Simulation summary

| crystal | space group | functional | result |
|---|---|---|---|
| nickel indium titanium oxide (NiIn2TiO6) | #146 | r2SCAN+U | nearest neighbours (Ti–O) 1.91 Å; nearest neighbours (Ni–O) 2.04 Å; nearest neighbours (In–O) 2.09 Å |
| EuLu2S3 | P-3m1 | r²SCAN | nearest neighbours (Lu–S) 2.70 Å; nearest neighbours (Eu–S) 2.88 Å |
| Fe8Ga | I4/mmm | r²SCAN | nearest neighbours (Fe–Fe) 2.44 Å; nearest neighbours (Fe–Ga) 2.52 Å |
| U4GdN4S5 | #139 | r²SCAN | nearest neighbours (U–N) 2.20 Å; nearest neighbours (Gd–S) 2.69 Å; nearest neighbours (U–S) 2.93 Å |
| ordered CaZr0.5Ti0.5SiO5 | #2 | r²SCAN | nearest neighbours (Si–O) 1.63 Å; nearest neighbours (Ti–O) 1.85 Å; nearest neighbours (Zr–O) 2.03 Å; nearest neighbours (Ca–O) 2.26 Å |
| sodium lead technetium chloride (Na2PbTcCl8) | #10 | r2SCAN+rVV10 | nearest neighbours (Tc–Cl) 2.36 Å; nearest neighbours (Na–Cl) 2.67 Å; nearest neighbours (Pb–Cl) 2.74 Å |
| Sc5PdPt4 | P4/mmm | r²SCAN | nearest neighbours (Sc–Pt) 2.83 Å; nearest neighbours (Sc–Pd) 2.86 Å |
| barium silver indium telluride (BaAgInTe3) | #11 | r2SCAN+rVV10 | nearest neighbours (In–Te) 2.75 Å; nearest neighbours (Ag–Te) 2.84 Å; nearest neighbours (Ba–Te) 3.41 Å |
| zirconium tin selenide (ZrSnSe3) | #12 | r2SCAN+rVV10 | nearest neighbours (Zr–Se) 2.61 Å; nearest neighbours (Sn–Se) 2.71 Å |
| lanthanum bismuth selenide (La5BiSe4) | #71 | r2SCAN+rVV10 | nearest neighbours (La–Se) 3.03 Å; nearest neighbours (La–Bi) 3.11 Å |
| Ni-Al compound Ni3Al2 | #123 | r²SCAN | nearest neighbours (Ni–Al) 2.42 Å; nearest neighbours (Ni–Ni) 2.43 Å |
| rubidium lead niobium selenide (RbPbNbSe4) | #11 | r2SCAN+rVV10 | nearest neighbours (Nb–Se) 2.39 Å; nearest neighbours (Pb–Se) 3.04 Å; nearest neighbours (Rb–Se) 3.40 Å |
| La3YNi8 | R3m | r²SCAN | nearest neighbours (Ni–Ni) 2.53 Å; nearest neighbours (La–Ni) 2.97 Å; nearest neighbours (Y–Ni) 2.98 Å |
| lithium tungsten fluoride (Li3WF7) | #160 | r2SCAN+U | nearest neighbours (Li–F) 1.81 Å; nearest neighbours (W–F) 1.98 Å |
| Ca-La-Mg-Co compound CaLa2MgCo | #123 | r²SCAN | nearest neighbours (La–Co) 2.60 Å; nearest neighbours (Ca–Co) 2.90 Å; nearest neighbours (Ca–Mg) 3.67 Å |
| yttrium platinum boride (Y2Pt6B) | #225 | r²SCAN | nearest neighbours (Pt–B) 2.15 Å; nearest neighbours (Y–Pt) 2.96 Å |
| ordered Rb0.2K0.8At | #71 | r2SCAN+rVV10 | nearest neighbours (K–At) 3.58 Å; nearest neighbours (Rb–At) 3.62 Å |
| barium copper indium selenide (BaCuInSe3) | #63 | r2SCAN+rVV10 | nearest neighbours (Cu–Se) 2.46 Å; nearest neighbours (In–Se) 2.78 Å; nearest neighbours (Ba–Se) 3.25 Å |
| Ti-Fe-Ni compound Ti4FeNi | #216 | r²SCAN | nearest neighbours (Ti–Ni) 2.44 Å; nearest neighbours (Ti–Fe) 2.58 Å |
| barium tin antimonide (BaSn2Sb2) | #166 | r2SCAN+rVV10 | nearest neighbours (Sn–Sb) 2.98 Å; nearest neighbours (Ba–Sb) 3.47 Å |
| ScHCl2 | #194 | r2SCAN+rVV10 | nearest neighbours (Sc–H) 2.00 Å; nearest neighbours (Sc–Cl) 2.62 Å |
| C18H22N2O4 | #2 | r2SCAN+rVV10 | nearest neighbours (H–O) 1.06 Å; nearest neighbours (C–H) 1.08 Å; nearest neighbours (C–O) 1.22 Å; nearest neighbours (C–N) 1.33 Å; nearest neighbours (C–C) 1.38 Å |
| Zr-Mn-Ir compound ZrMnIr | #74 | r²SCAN | nearest neighbours (Mn–Mn) 2.51 Å; nearest neighbours (Mn–Ir) 2.58 Å; nearest neighbours (Zr–Mn) 2.99 Å |
| radium silver americium selenide (RaAgAmSe3) | #63 | r2SCAN+rVV10 | nearest neighbours (Ag–Se) 2.63 Å; nearest neighbours (Am–Se) 2.91 Å; nearest neighbours (Ra–Se) 3.31 Å |
| C10H10N4 | #18 | r2SCAN+rVV10 | nearest neighbours (C–H) 1.09 Å; nearest neighbours (C–N) 1.33 Å; nearest neighbours (C–C) 1.39 Å |
| rubidium sodium neptunium fluoride (Rb2NaNpF6) | #12 | r2SCAN+U | nearest neighbours (Na–F) 2.28 Å; nearest neighbours (Np–F) 2.30 Å; nearest neighbours (Rb–F) 2.86 Å |
| lithium platinum fluoride (LiPtF6) | #163 | r²SCAN | nearest neighbours (Pt–F) 1.90 Å; nearest neighbours (Li–F) 2.01 Å |
| Mn-Au-Ga compound MnAu6Ga | #12 | r²SCAN | nearest neighbours (Au–Ga) 2.60 Å; nearest neighbours (Mn–Au) 2.78 Å; nearest neighbours (Au–Au) 2.84 Å |
| lanthanum gold germanide (La2AuGe3) | #44 | r²SCAN | nearest neighbours (Ge–Ge) 2.46 Å; nearest neighbours (Au–Ge) 2.50 Å; nearest neighbours (La–Ge) 3.26 Å |
| Hf-Zr-Cr-Bi compound Hf3Zr3CrBi2 | #189 | r²SCAN | nearest neighbours (Hf–Cr) 2.65 Å; nearest neighbours (Hf–Bi) 3.05 Å; nearest neighbours (Zr–Cr) 3.06 Å |
| sodium lithium lead chloride (NaLiPbCl4) | #74 | r2SCAN+rVV10 | nearest neighbours (Li–Cl) 2.40 Å; nearest neighbours (Na–Cl) 2.79 Å; nearest neighbours (Pb–Cl) 2.86 Å |
| Al(HPO4)(H2PO4)·4H2O | P21 | r2SCAN+rVV10 | nearest neighbours (H–O) 0.97 Å; nearest neighbours (P–O) 1.51 Å; nearest neighbours (Al–O) 1.86 Å |